Relaxed structures from a DFT study of Er on B's site in Al7BN8 (Cm)

They can include metastable forms and reference structures, such as a clean host or a free molecule. Learned potentials proposed many of the starting structures, and made any amorphous part.

A periodic cell (Al105B14ErN120, charge -2), relaxed in r2SCAN with forces of up to 0.19 eV/Å left:
240
Lattice="9.7746 -9.1373 5.2844 -9.7746 -9.1373 -5.2844 4.8652 -9.1373 -10.5552" pbc="T T T"
N -1.687 -20.137 -13.328
N -1.702 -16.467 -13.303
Al -4.934 -16.702 -13.154
Al 0.057 -22.874 -13.132
Al 0.041 -13.671 -13.148
N 0.858 -21.366 -12.273
Er -2.279 -18.305 -12.287
N 0.503 -18.281 -12.273
N -4.243 -15.223 -12.287
N 0.835 -15.186 -12.283
Al -2.398 -15.093 -12.294
N 3.007 -21.331 -10.678
N 2.98 -15.218 -10.692
N -1.926 -12.175 -10.684
Al -4.908 -15.237 -10.565
Al -0.033 -12.181 -10.571
N 3.113 -12.184 -10.557
N 3.113 -24.373 -10.527
Al 0.123 -21.322 -10.53
N 3.081 -18.266 -10.532
N -1.777 -15.243 -10.546
Al 0.11 -15.229 -10.54
Al 4.871 -15.212 -10.546
Al 4.868 -9.146 -10.54
Al 0.071 -18.274 -10.42
N -1.764 -18.27 -10.189
N -4.282 -13.735 -9.651
N 0.586 -13.677 -9.656
Al 2.469 -13.678 -9.669
N 0.574 -10.68 -9.666
Al 2.446 -10.69 -9.687
N 5.483 -25.918 -9.621
Al 2.492 -22.872 -9.646
N 5.497 -22.824 -9.644
N 0.664 -19.815 -9.604
Al 2.526 -19.788 -9.633
N 5.474 -19.812 -9.643
Al 2.513 -16.754 -9.623
N -4.294 -16.726 -9.633
N 0.651 -16.729 -9.603
N 5.459 -16.713 -9.618
Al -2.401 -13.731 -9.649
N 5.497 -13.717 -9.627
N 5.495 -10.652 -9.628
Al -2.411 -16.679 -9.518
Al 4.945 -22.842 -7.87
Al 4.953 -19.779 -7.86
Al 9.818 -19.8 -7.867
Al 9.83 -16.745 -7.859
Al -4.815 -13.703 -7.869
Al 0.054 -13.723 -7.87
N 3.02 -13.615 -7.865
N 2.955 -10.803 -7.876
Al -4.81 -10.669 -7.869
Al 4.833 -10.726 -7.87
Al 0.064 -10.642 -7.875
N 3.031 -22.956 -7.807
N 7.901 -22.612 -7.811
N 7.902 -19.905 -7.818
Al 0.076 -19.823 -7.836
N 3.045 -19.67 -7.791
N 3.03 -16.872 -7.777
Al 4.938 -16.755 -7.836
Al 0.067 -16.723 -7.832
N 7.913 -16.64 -7.786
N 7.913 -13.938 -7.779
N -1.86 -13.837 -7.808
Al 4.929 -13.697 -7.848
N -6.728 -10.802 -7.811
N -1.854 -10.53 -7.816
N 2.96 -7.455 -7.803
N -1.855 -16.579 -7.716
N 0.765 -12.188 -7.06
B 2.411 -12.18 -7.069
N 0.667 -21.33 -6.976
Al 2.504 -21.318 -6.979
N 5.69 -21.31 -7.023
B 7.333 -21.293 -7.035
N 10.415 -21.306 -6.999
N 0.812 -18.272 -7.013
B 2.451 -18.261 -6.988
N 5.531 -18.272 -6.991
Al 7.367 -18.276 -6.989
N 10.576 -18.275 -7.016
B 7.34 -15.255 -7.003
N -4.074 -15.228 -7.008
B -2.429 -15.234 -6.968
N 0.654 -15.215 -6.981
Al 2.495 -15.203 -6.958
N 5.693 -15.234 -7.009
N 10.432 -15.242 -6.989
Al 7.361 -12.329 -6.982
B -7.297 -12.213 -7.033
N -4.216 -12.188 -7.019
Al -2.374 -12.183 -6.991
N 5.52 -12.185 -6.97
Al 2.52 -9.163 -6.962
N -4.06 -9.134 -7.032
B -2.424 -9.134 -7.012
N 0.665 -9.139 -7.007
N 5.302 -9.139 -7.016
N 2.921 -12.176 -5.614
N -6.771 -12.233 -5.49
N 2.971 -18.265 -5.401
N 12.737 -18.27 -5.399
N -1.9 -15.215 -5.371
N 7.868 -15.233 -5.389
N -1.866 -9.136 -5.427
N 2.964 -6.109 -5.407
N 3.135 -21.322 -5.253
Al 5.011 -21.319 -5.264
Al 0.125 -18.27 -5.252
Al 4.869 -18.267 -5.276
N 7.999 -18.27 -5.262
Al 9.869 -18.269 -5.267
Al 0.013 -15.21 -5.256
Al 4.996 -15.22 -5.25
Al 9.758 -15.229 -5.274
Al -4.867 -12.187 -5.302
N -1.734 -12.196 -5.27
Al 0.156 -12.191 -5.269
N 8.015 -12.164 -5.25
Al 0.039 -9.15 -5.279
Al -4.735 -9.14 -5.273
Al 0.116 -6.083 -5.263
N 3.125 -15.185 -5.232
Al 4.793 -12.174 -5.215
N -6.632 -9.156 -5.229
N 3.031 -9.18 -5.186
Al 4.878 -9.14 -5.203
Al -7.263 -10.737 -4.467
N 0.617 -19.819 -4.356
Al 2.498 -19.823 -4.367
N 5.49 -19.771 -4.365
Al 7.371 -19.759 -4.37
Al -2.388 -16.781 -4.366
N 5.493 -16.776 -4.363
Al 7.37 -16.778 -4.364
N 0.61 -16.728 -4.351
Al 2.498 -16.691 -4.354
N 10.357 -16.731 -4.359
Al 12.228 -16.72 -4.365
N -4.272 -13.676 -4.354
Al -2.376 -13.665 -4.355
N 0.63 -13.722 -4.356
N 5.511 -13.69 -4.371
Al 7.37 -13.677 -4.353
N 10.385 -13.735 -4.353
N -4.194 -10.688 -4.416
Al -2.324 -10.687 -4.397
N 5.503 -10.656 -4.364
Al -7.269 -7.575 -4.45
N -4.212 -7.587 -4.421
Al -2.349 -7.589 -4.409
N 0.619 -4.546 -4.358
Al 2.496 -4.549 -4.378
Al 2.55 -13.601 -4.301
Al 2.524 -10.769 -4.263
N 0.598 -10.65 -4.348
Al 2.455 -7.659 -4.332
N 0.575 -7.624 -4.346
Al 7.362 -10.731 -4.226
Al -4.703 -10.766 -2.65
Al -4.716 -7.525 -2.651
Al 0.074 -16.779 -2.572
Al 9.839 -16.766 -2.571
Al 4.949 -16.729 -2.584
Al 0.119 -13.697 -2.58
Al 9.841 -13.692 -2.573
Al 4.857 -13.643 -2.614
Al 0.092 -10.656 -2.568
Al 4.836 -10.714 -2.601
Al 0.037 -7.588 -2.567
Al 4.928 -7.633 -2.563
Al 0.07 -4.575 -2.587
N -1.846 -16.888 -2.522
N 7.921 -16.876 -2.522
N 3.043 -16.705 -2.525
N 2.973 -14.031 -2.452
N -1.82 -13.583 -2.516
N 7.942 -13.585 -2.519
N -1.86 -10.773 -2.518
N 3.024 -7.658 -2.509
N -1.889 -7.492 -2.528
N -1.844 -4.691 -2.531
N 3.041 -4.44 -2.543
N 7.941 -10.836 -2.431
N 2.962 -10.301 -2.4
Al 2.58 -12.17 -1.902
N 5.53 -15.194 -1.751
N 0.664 -18.292 -1.701
Al 2.509 -18.305 -1.7
N 0.785 -15.264 -1.724
B 2.457 -15.254 -1.714
Al -2.364 -15.232 -1.707
Al 7.365 -15.213 -1.718
N 10.576 -15.223 -1.731
B 12.195 -15.243 -1.723
B -2.398 -12.219 -1.704
N 0.693 -12.176 -1.733
N 5.747 -12.182 -1.711
B 7.343 -12.176 -1.681
N 5.526 -9.163 -1.731
Al 7.365 -9.153 -1.689
Al -2.433 -9.139 -1.705
N 0.77 -9.087 -1.713
B 2.433 -9.071 -1.687
B -2.424 -6.063 -1.714
N 0.646 -6.075 -1.71
Al 2.491 -6.059 -1.698
N 0.82 -3.051 -1.745
Al -2.386 -3.041 -1.723
N 2.983 -15.226 -0.16
N 3.135 -12.167 -0.055
N 7.878 -12.192 -0.073
N 2.972 -9.087 -0.067
Al 0.123 -15.234 0.02
Al 4.884 -15.223 -0.035
N 8.021 -15.213 0.009
Al 0.044 -12.186 -0.025
Al 5.005 -12.177 0.005
Al 9.77 -12.185 0.019
Al 0.108 -9.121 0.026
Al 4.869 -9.134 -0.011
N 8.021 -9.138 0.034
N 3.132 -6.087 0.031
Al 5.011 -6.091 0.028
Al 0.123 -3.052 0.012
Al 2.515 -13.653 0.854
N 5.485 -13.733 0.921
Al 7.37 -13.742 0.916
Al 2.499 -10.686 0.864
N 5.497 -10.631 0.919
Al 7.377 -10.629 0.918
Al 2.485 -7.568 0.937
N 5.506 -7.638 0.92
Al 2.51 -4.602 0.919
Al 9.849 -10.653 2.705
N 7.931 -10.531 2.758
B 7.347 -9.13 3.556

A periodic cell (Al105B14ErN120, charge -1, atomic moments summing to 0.4 μB), relaxed in r2SCAN with forces of up to 0.20 eV/Å left:
240
Lattice="9.7746 -9.1373 5.2844 -9.7746 -9.1373 -5.2844 4.8652 -9.1373 -10.5552" pbc="T T T"
N -1.698 -20.127 -13.323
N -1.704 -16.438 -13.311
Al 0.047 -22.871 -13.122
Al -4.934 -16.693 -13.149
Al 0.039 -13.663 -13.132
N 0.846 -21.36 -12.264
Er -2.276 -18.29 -12.298
N 0.488 -18.27 -12.265
N -4.248 -15.216 -12.276
N 0.833 -15.177 -12.269
Al -2.403 -15.081 -12.284
N 2.992 -21.326 -10.668
N 2.975 -15.209 -10.671
N -1.928 -12.17 -10.673
Al -4.913 -15.228 -10.554
Al -0.035 -12.172 -10.555
N 3.11 -24.363 -10.522
Al 0.113 -21.318 -10.521
N 3.077 -18.262 -10.528
N -1.78 -15.235 -10.537
Al 0.107 -15.22 -10.526
Al 4.866 -15.212 -10.539
N 3.108 -12.178 -10.536
Al 4.865 -9.136 -10.532
Al 0.058 -18.27 -10.411
N -1.782 -18.265 -10.188
Al 2.446 -10.688 -9.66
N 5.482 -25.904 -9.618
Al 2.48 -22.869 -9.637
N 5.491 -22.816 -9.631
N 0.651 -19.81 -9.595
Al 2.514 -19.779 -9.624
N 5.468 -19.807 -9.632
Al 2.504 -16.752 -9.618
N -4.3 -16.72 -9.622
N 0.641 -16.726 -9.594
N 5.46 -16.716 -9.618
N -4.285 -13.729 -9.642
Al -2.405 -13.723 -9.638
N 0.584 -13.669 -9.636
Al 2.466 -13.667 -9.644
N 5.489 -13.717 -9.62
N 0.575 -10.675 -9.646
N 5.486 -10.645 -9.621
Al -2.416 -16.67 -9.511
Al 4.936 -22.835 -7.857
Al -4.82 -13.697 -7.861
Al 0.051 -13.712 -7.852
Al -4.816 -10.664 -7.862
Al 4.837 -10.716 -7.861
Al 0.061 -10.636 -7.858
N 3.023 -22.951 -7.798
N 7.898 -22.599 -7.794
N 7.901 -19.894 -7.804
Al 0.067 -19.818 -7.826
Al 4.945 -19.774 -7.848
Al 9.816 -19.792 -7.85
N 3.035 -19.663 -7.782
N 3.027 -16.87 -7.775
Al 4.936 -16.756 -7.835
Al 0.06 -16.719 -7.823
Al 9.823 -16.742 -7.846
N 7.906 -16.64 -7.784
N 7.903 -13.936 -7.774
N -1.86 -13.823 -7.798
Al 4.926 -13.697 -7.842
N 3.015 -13.594 -7.823
N -6.733 -10.786 -7.804
N 2.955 -10.81 -7.833
N -1.856 -10.523 -7.802
N 2.958 -7.444 -7.798
N -1.863 -16.571 -7.706
N 0.656 -21.325 -6.967
Al 2.494 -21.313 -6.97
N 5.683 -21.303 -7.012
B 7.328 -21.285 -7.021
N 10.412 -21.299 -6.983
N 0.804 -18.268 -7.004
B 2.445 -18.262 -6.982
N 5.526 -18.267 -6.982
Al 7.363 -18.269 -6.973
N 10.575 -18.269 -7.001
N -4.08 -15.224 -6.999
B -2.436 -15.232 -6.957
N 0.647 -15.21 -6.97
Al 2.487 -15.212 -6.96
N 5.685 -15.231 -7.004
B 7.333 -15.25 -7.001
N 10.422 -15.237 -6.978
Al 7.362 -12.321 -6.98
B -7.308 -12.209 -7.02
N -4.225 -12.183 -7.01
Al -2.384 -12.175 -6.984
N 0.777 -12.18 -7.026
B 2.41 -12.171 -7.025
N 5.518 -12.182 -6.971
N -4.067 -9.128 -7.024
B -2.43 -9.128 -7.004
N 0.662 -9.13 -6.995
Al 2.515 -9.143 -6.962
N 5.306 -9.131 -7.008
N -6.783 -12.228 -5.485
N 2.935 -12.168 -5.501
N 2.967 -18.264 -5.393
N 12.734 -18.267 -5.379
N -1.913 -15.211 -5.361
N 7.857 -15.228 -5.379
N -1.876 -9.13 -5.417
N 2.96 -6.097 -5.396
Al 5.006 -21.312 -5.251
Al 4.866 -18.264 -5.267
Al 9.868 -18.264 -5.25
Al -0.006 -15.212 -5.251
Al 9.748 -15.224 -5.264
Al -4.879 -12.182 -5.295
N -1.747 -12.189 -5.259
Al 0.13 -12.183 -5.254
Al -4.742 -9.133 -5.265
Al 0.021 -9.136 -5.274
Al 0.111 -6.075 -5.252
N 3.129 -21.315 -5.246
Al 0.117 -18.266 -5.242
N 7.998 -18.266 -5.248
N 3.124 -15.203 -5.236
Al 5 -15.22 -5.246
Al 4.826 -12.17 -5.231
N 8.002 -12.162 -5.243
N -6.638 -9.141 -5.225
N 3.032 -9.149 -5.19
Al 4.883 -9.13 -5.198
Al -7.269 -10.726 -4.464
Al -7.271 -7.555 -4.456
Al 2.49 -19.821 -4.358
N 5.488 -19.764 -4.355
Al 7.368 -19.756 -4.357
Al -2.396 -16.775 -4.351
N 5.488 -16.771 -4.353
Al 7.367 -16.776 -4.352
Al 2.49 -16.702 -4.352
Al 12.224 -16.711 -4.359
N 5.498 -13.68 -4.359
N -4.208 -10.682 -4.409
Al -2.343 -10.679 -4.389
N -4.217 -7.58 -4.413
Al -2.355 -7.583 -4.396
Al 2.488 -4.538 -4.369
N 0.609 -19.815 -4.346
N 0.605 -16.721 -4.344
N 10.354 -16.723 -4.349
N -4.286 -13.671 -4.345
Al -2.394 -13.66 -4.348
N 0.618 -13.718 -4.348
Al 2.514 -13.674 -4.337
Al 7.368 -13.674 -4.345
N 10.374 -13.73 -4.344
Al 2.482 -10.685 -4.298
N 5.485 -10.658 -4.345
N 0.585 -10.639 -4.338
N 0.569 -7.619 -4.337
Al 2.448 -7.637 -4.331
N 0.61 -4.539 -4.347
Al 7.358 -10.727 -4.222
Al 0.072 -16.765 -2.564
Al 9.835 -16.759 -2.564
Al 4.949 -16.726 -2.576
Al 0.091 -13.687 -2.573
Al 4.9 -13.663 -2.591
Al 9.832 -13.686 -2.564
Al -4.715 -10.759 -2.642
Al 0.062 -10.652 -2.559
Al 4.879 -10.682 -2.573
Al 0.033 -7.59 -2.558
Al 4.926 -7.624 -2.554
Al -4.719 -7.51 -2.645
Al 0.067 -4.573 -2.575
N -1.847 -16.879 -2.509
N 7.918 -16.872 -2.511
N 3.038 -16.66 -2.519
N 2.992 -13.934 -2.483
N -1.834 -13.576 -2.508
N 7.929 -13.579 -2.508
N -1.876 -10.764 -2.511
N 3.018 -7.69 -2.503
N -1.892 -7.489 -2.517
N -1.847 -4.686 -2.515
N 3.034 -4.445 -2.535
N 7.926 -10.829 -2.423
N 2.98 -10.383 -2.437
Al 2.537 -12.165 -1.791
N 0.662 -18.278 -1.693
Al 2.507 -18.282 -1.696
Al -2.376 -15.227 -1.697
N 0.796 -15.236 -1.726
B 2.456 -15.211 -1.722
N 5.533 -15.197 -1.735
Al 7.37 -15.213 -1.705
N 10.568 -15.217 -1.721
B 12.188 -15.231 -1.717
B -2.415 -12.214 -1.694
N 0.672 -12.168 -1.72
N 5.726 -12.176 -1.701
B 7.339 -12.168 -1.67
Al -2.448 -9.13 -1.696
N 0.781 -9.102 -1.715
B 2.432 -9.098 -1.696
N 5.526 -9.148 -1.714
Al 7.367 -9.141 -1.674
N 0.643 -6.079 -1.703
Al 2.487 -6.071 -1.693
B -2.43 -6.05 -1.698
Al -2.389 -3.035 -1.705
N 0.814 -3.047 -1.735
N 2.982 -15.197 -0.176
N 7.866 -12.186 -0.066
N 2.968 -9.102 -0.086
Al 0.12 -15.222 0.023
Al 4.883 -15.215 -0.02
N 8.016 -15.208 0.023
Al 0.025 -12.179 -0.004
N 3.132 -12.16 -0.011
Al 5.006 -12.171 0.03
Al 9.761 -12.179 0.029
Al 0.102 -9.121 0.028
Al 4.868 -9.131 0.006
N 8.014 -9.131 0.049
N 3.126 -6.091 0.034
Al 5.004 -6.088 0.038
Al 0.117 -3.048 0.022
N 5.481 -13.727 0.935
Al 7.368 -13.737 0.931
Al 2.507 -13.649 0.886
Al 2.49 -10.674 0.895
N 5.495 -10.624 0.934
Al 7.375 -10.622 0.935
Al 2.483 -7.575 0.935
N 5.497 -7.635 0.933
Al 2.504 -4.603 0.922
Al 9.847 -10.645 2.716
N 7.928 -10.525 2.775
B 7.344 -9.128 3.572

A periodic cell (Al42B5ErN48), relaxed in HSE06:
96
Lattice="9.7657 0 0.0055 4.8829 -9.1373 0.0027 -0.0177 0 -10.5579" pbc="T T T"
Al 0.011 -0.001 -10.552
Al 5.008 -6.079 -10.543
N 12.906 -6.093 -10.54
Al 9.891 -3.06 -10.54
N 8.024 -3.046 -10.543
N 3.114 -0.001 -10.5
Al 5.005 -0.001 -10.547
N 10.414 -7.588 -9.7
Al 12.265 -7.591 -9.687
Al 7.376 -7.541 -9.741
Al 2.494 -1.598 -9.743
N 5.531 -1.551 -9.703
Al 7.381 -1.548 -9.69
N 5.487 -7.628 -9.626
Al 2.489 -4.625 -9.64
N 10.37 -4.598 -9.62
N 5.488 -4.541 -9.622
Al 7.372 -4.515 -9.637
N 10.371 -1.511 -9.624
N 8.089 -7.285 -8.055
N 3.206 -1.854 -8.057
Al 4.827 -7.577 -7.87
Al 9.934 -7.515 -7.923
Al 4.936 -4.594 -7.851
Al 5.052 -1.624 -7.925
Al 9.71 -1.562 -7.868
N 12.693 -7.489 -7.809
N 3.028 -4.804 -7.79
Al 9.82 -4.546 -7.848
N 7.912 -4.336 -7.785
N 7.809 -1.65 -7.813
N 5.539 -6.111 -7.001
N 10.606 -6.051 -6.985
B 12.209 -6.096 -7.002
Al 7.382 -5.956 -7.007
Al 2.499 -3.183 -7.01
N 5.724 -3.089 -6.988
B 7.325 -3.044 -7.004
N 10.422 -3.027 -6.999
N 0.433 -0.001 -7.017
Er 2.633 0 -7.038
N 5.378 -0.001 -6.992
Al 7.324 -0.001 -6.97
N 12.76 -6.099 -5.398
N 7.877 -3.04 -5.401
Al 4.887 -6.103 -5.278
N 7.997 -6.107 -5.262
Al 5.003 -3.055 -5.252
N 3.115 -3.032 -5.265
Al 9.77 -3.036 -5.275
Al 9.885 -6.085 -5.249
Al 0.003 -0.001 -5.22
N 7.901 -0.001 -5.216
Al 4.959 -0.001 -5.137
N 3.113 -0.001 -4.915
N 5.5 -4.604 -4.365
Al 7.382 -4.589 -4.375
Al 2.499 -4.55 -4.378
N 10.383 -4.535 -4.362
N 5.481 -7.601 -4.344
N 10.408 -7.588 -4.318
Al 12.263 -7.617 -4.33
N 5.525 -1.551 -4.32
Al 7.38 -1.523 -4.332
N 10.364 -1.537 -4.341
Al 7.373 -7.544 -4.236
Al 2.49 -1.596 -4.239
Al 4.959 -7.625 -2.558
Al 9.846 -7.584 -2.553
Al 4.964 -4.565 -2.588
Al 9.846 -4.574 -2.585
Al 4.963 -1.555 -2.556
Al 9.843 -1.514 -2.555
N 12.814 -7.75 -2.496
N 7.93 -4.681 -2.544
N 3.048 -4.459 -2.547
N 7.933 -1.39 -2.498
N 7.928 -7.431 -2.437
N 3.045 -1.709 -2.44
N 5.715 -6.084 -1.737
B 7.361 -6.059 -1.712
N 10.444 -6.071 -1.71
Al 12.28 -6.088 -1.703
B 2.478 -3.081 -1.715
N 5.561 -3.067 -1.713
Al 7.397 -3.052 -1.705
N 10.599 -3.054 -1.734
N 0.686 0 -1.712
Al 2.524 -0.001 -1.696
N 5.712 0 -1.746
B 7.355 -0.001 -1.721
N 7.867 -6.022 -0.183
N 2.985 -3.118 -0.186
N 7.899 -0.001 -0.139
Al 9.768 -6.078 -0.005
Al 4.885 -3.062 -0.008

A periodic cell (Al42B5ErN48, charge -1, net moment 1 μB), relaxed in HSE06:
96
Lattice="9.7657 0 0.0055 4.8829 -9.1373 0.0027 -0.0177 0 -10.5579" pbc="T T T"
Al -0.003 -0.003 -10.555
Al 9.868 -9.129 -10.542
Al 4.988 -6.087 -10.542
N 12.886 -6.086 -10.531
Al 9.878 -3.058 -10.55
N 3.095 -0.006 -10.486
Al 7.361 -7.551 -9.719
N 10.395 -7.581 -9.689
Al 12.247 -7.58 -9.669
Al 7.363 -4.513 -9.674
Al 2.484 -1.604 -9.739
N 5.519 -1.547 -9.713
Al 7.373 -1.546 -9.726
N 5.472 -7.631 -9.619
Al 2.48 -4.615 -9.636
N 10.363 -4.592 -9.619
N 5.476 -4.543 -9.633
N 10.361 -1.514 -9.623
N 3.196 -1.857 -8.053
N 8.074 -7.302 -8.028
Al 4.814 -7.576 -7.865
Al 9.921 -7.519 -7.911
Al 4.928 -4.595 -7.86
Al 5.045 -1.625 -7.935
N 7.797 -1.643 -7.853
Al 9.694 -1.57 -7.869
N 12.681 -7.485 -7.793
N 3.018 -4.803 -7.786
Al 9.808 -4.54 -7.848
N 7.9 -4.347 -7.83
N 5.531 -6.109 -7.002
B 12.202 -6.097 -6.996
N 10.595 -6.05 -6.982
Al 7.376 -5.945 -6.999
Al 2.487 -3.184 -6.999
N 5.706 -3.093 -7.011
B 7.32 -3.049 -7.042
N 10.411 -3.027 -6.987
N 0.409 -0.003 -7.016
Er 2.612 -0.014 -7.015
N 5.372 -0.007 -6.99
Al 7.319 -0.016 -6.964
N 7.853 -3.038 -5.524
N 12.759 -6.101 -5.394
Al 4.89 -6.095 -5.272
Al 5.013 -3.054 -5.257
N 3.117 -3.03 -5.26
N 7.988 -6.083 -5.249
Al 9.875 -6.082 -5.244
Al 9.732 -3.035 -5.248
N 7.886 -0.023 -5.203
Al 9.751 0 -5.209
Al 4.969 -0.006 -5.128
N 8.004 -9.132 -4.9
N 5.507 -4.599 -4.366
Al 2.498 -4.549 -4.37
N 10.387 -4.542 -4.364
N 10.37 -1.523 -4.35
N 5.474 -7.601 -4.342
N 10.401 -7.585 -4.314
Al 12.256 -7.624 -4.322
Al 7.408 -4.526 -4.337
N 5.534 -1.555 -4.319
Al 7.409 -1.588 -4.292
Al 7.369 -7.531 -4.226
Al 2.489 -1.592 -4.23
Al 4.942 -7.636 -2.553
Al 4.979 -4.571 -2.587
Al 9.793 -4.542 -2.596
Al 4.978 -1.547 -2.554
Al 9.787 -1.543 -2.57
N 12.8 -7.707 -2.49
Al 9.829 -7.571 -2.548
N 7.888 -4.812 -2.485
N 3.056 -4.447 -2.542
N 7.914 -7.469 -2.425
N 3.053 -1.711 -2.435
N 7.891 -1.256 -2.437
Al 7.434 -3.048 -1.81
N 10.568 -9.111 -1.731
B 12.228 -9.096 -1.704
N 5.69 -6.108 -1.725
B 7.353 -6.096 -1.699
Al 12.264 -6.061 -1.701
N 10.427 -6.049 -1.713
B 2.483 -3.077 -1.714
N 5.577 -3.066 -1.725
N 10.614 -3.052 -1.726
N 0.669 -0.02 -1.715
Al 2.507 -0.02 -1.689
N 7.856 -6.05 -0.159
N 2.992 -3.116 -0.182
N 12.769 -9.107 -0.111
Al 9.755 -6.072 -0.008
Al 4.894 -3.061 -0.026
N 8.031 -3.045 -0.033

A periodic cell (Al42B5ErN48, charge -2), relaxed in HSE06:
96
Lattice="9.7657 0 0.0055 4.8829 -9.1373 0.0027 -0.0177 0 -10.5579" pbc="T T T"
Al 9.858 -9.122 -10.541
Al 4.978 -6.095 -10.541
N 12.876 -6.082 -10.523
N 3.085 -0.01 -10.476
Al 7.372 -1.545 -9.763
Al 7.356 -7.561 -9.696
N 10.386 -7.577 -9.678
Al 12.239 -7.572 -9.654
Al 7.363 -4.513 -9.71
Al 2.482 -1.609 -9.735
N 5.515 -1.544 -9.724
N 5.466 -7.636 -9.612
Al 2.48 -4.608 -9.634
N 10.366 -4.587 -9.62
N 5.475 -4.547 -9.645
N 10.361 -1.518 -9.623
N 8.066 -7.317 -8.001
N 3.193 -1.856 -8.049
Al 4.812 -7.577 -7.859
Al 9.915 -7.522 -7.899
Al 4.929 -4.597 -7.869
N 7.899 -4.358 -7.872
Al 5.043 -1.625 -7.945
N 7.795 -1.636 -7.893
Al 9.687 -1.576 -7.871
N 12.679 -7.484 -7.78
N 3.018 -4.802 -7.784
Al 9.805 -4.536 -7.849
B 7.323 -3.05 -7.083
N 5.534 -6.107 -7.003
B 12.204 -6.1 -6.988
N 10.593 -6.05 -6.98
Al 7.381 -5.933 -6.987
Al 2.485 -3.185 -6.991
N 5.698 -3.095 -7.036
N 10.409 -3.028 -6.979
N 0.4 -0.006 -7.015
Er 2.603 -0.025 -6.995
N 5.377 -0.013 -6.99
Al 7.326 -0.033 -6.957
N 7.84 -3.034 -5.624
N 12.767 -6.104 -5.393
Al 4.903 -6.089 -5.266
Al 5.034 -3.053 -5.262
N 3.129 -3.027 -5.259
N 7.99 -6.056 -5.235
Al 9.873 -6.075 -5.238
Al 9.7 -3.033 -5.224
N 7.883 -0.045 -5.19
Al 9.744 -0.004 -5.204
Al 4.984 -0.011 -5.122
N 8.017 -9.123 -4.893
N 5.518 -4.595 -4.367
Al 2.507 -4.547 -4.364
N 10.403 -4.545 -4.367
N 10.389 -1.514 -4.358
N 5.476 -7.602 -4.342
N 10.403 -7.582 -4.313
Al 12.259 -7.634 -4.318
Al 7.443 -4.447 -4.29
Al 7.442 -1.661 -4.251
N 5.545 -1.558 -4.319
Al 7.375 -7.515 -4.219
Al 2.5 -1.589 -4.223
Al 4.935 -7.648 -2.551
Al 5.003 -4.576 -2.586
Al 9.746 -4.511 -2.609
Al 9.738 -1.573 -2.588
Al 5.002 -1.542 -2.552
N 12.795 -7.67 -2.488
Al 9.821 -7.558 -2.545
N 3.072 -4.44 -2.538
N 7.91 -7.505 -2.415
N 7.861 -4.905 -2.441
N 3.068 -1.712 -2.43
N 7.865 -1.166 -2.398
Al 7.472 -3.05 -1.914
N 10.555 -9.087 -1.721
B 12.224 -9.056 -1.692
N 5.677 -6.132 -1.715
B 7.351 -6.137 -1.684
N 10.418 -6.03 -1.717
Al 12.256 -6.039 -1.701
B 2.491 -3.076 -1.716
N 5.595 -3.067 -1.733
N 10.635 -3.052 -1.724
N 0.659 -0.039 -1.719
Al 2.498 -0.041 -1.685
N 3.003 -3.115 -0.177
N 12.766 -9.08 -0.092
N 7.854 -6.077 -0.137
N 8.032 -3.045 -0.076
Al 9.752 -6.069 -0.01
Al 4.906 -3.062 -0.042
Al 9.893 -3.057 -0.005
Al 0.009 -0.007 0

A periodic cell (Al42B5ErN48, charge +1, net moment 1 μB), relaxed in HSE06:
96
Lattice="9.7657 0 0.0055 4.8829 -9.1373 0.0027 -0.0177 0 -10.5579" pbc="T T T"
Al 5.008 -0.001 -10.55
Al 5.018 -6.074 -10.55
N 12.916 -6.098 -10.539
Al 9.9 -3.064 -10.545
N 8.033 -3.042 -10.542
N 3.118 -0.001 -10.499
Al 2.506 -1.6 -9.751
N 10.415 -7.588 -9.695
Al 12.262 -7.598 -9.71
Al 7.39 -7.539 -9.749
N 5.528 -1.551 -9.699
Al 7.374 -1.545 -9.71
N 5.499 -7.63 -9.628
Al 2.496 -4.63 -9.642
N 10.378 -4.598 -9.617
N 5.495 -4.541 -9.62
Al 7.379 -4.511 -9.639
N 10.38 -1.508 -9.621
N 8.08 -7.299 -8.046
N 3.197 -1.841 -8.048
Al 4.814 -7.51 -7.912
Al 9.926 -7.516 -7.923
Al 4.947 -4.585 -7.851
Al 5.044 -1.624 -7.926
Al 9.681 -1.624 -7.907
N 12.69 -7.507 -7.807
N 3.036 -4.809 -7.784
Al 9.829 -4.553 -7.849
N 7.92 -4.334 -7.782
N 7.795 -1.641 -7.811
N 5.173 -9.135 -7.011
N 5.547 -6.109 -6.998
N 10.617 -6.056 -6.983
B 12.213 -6.074 -6.977
Al 7.392 -5.952 -7.003
Al 2.508 -3.185 -7.005
N 5.729 -3.085 -6.988
B 7.326 -3.059 -6.99
N 10.429 -3.026 -6.996
Er 2.592 -0.001 -7.047
N 5.357 -0.001 -6.994
Al 7.293 -0.005 -6.973
N 12.765 -6.097 -5.399
N 7.881 -3.041 -5.403
Al 4.892 -6.095 -5.273
N 8.003 -6.106 -5.261
N 3.12 -3.033 -5.264
Al 9.772 -3.044 -5.27
Al 9.889 -6.087 -5.244
Al 5.006 -3.053 -5.248
N 7.904 -0.002 -5.232
Al -0.001 -0.001 -5.141
Al 4.942 -0.001 -5.139
N 3.091 -0.001 -4.941
N 5.508 -4.601 -4.365
Al 7.389 -4.591 -4.369
Al 2.506 -4.547 -4.37
N 10.39 -4.538 -4.363
N 5.487 -7.594 -4.34
N 10.408 -7.597 -4.321
Al 12.262 -7.609 -4.328
N 5.524 -1.543 -4.324
Al 7.378 -1.532 -4.331
N 10.371 -1.545 -4.338
Al 7.382 -7.538 -4.232
Al 2.5 -1.602 -4.235
Al 4.973 -4.563 -2.587
Al 9.855 -4.576 -2.584
Al 4.972 -1.554 -2.552
N 12.821 -7.751 -2.503
Al 4.967 -7.619 -2.549
Al 9.856 -7.586 -2.549
N 7.94 -4.683 -2.542
N 3.058 -4.457 -2.545
Al 9.85 -1.52 -2.546
N 7.939 -1.389 -2.505
N 7.937 -7.433 -2.438
N 3.053 -1.707 -2.44
N 5.725 -6.083 -1.737
B 7.373 -6.059 -1.713
N 10.455 -6.073 -1.71
Al 12.29 -6.086 -1.704
B 2.489 -3.08 -1.715
N 5.572 -3.066 -1.713
Al 7.407 -3.054 -1.707
N 10.608 -3.056 -1.734
N 0.693 -0.001 -1.713
Al 2.531 -0.001 -1.695
N 5.721 -0.001 -1.745
B 7.362 -0.002 -1.73
N 7.877 -6.02 -0.183
N 2.992 -3.121 -0.185
N 7.905 -0.003 -0.146
Al 9.777 -6.075 -0.009
Al 4.892 -3.065 -0.012
Al 0.032 -0.002 -0.001
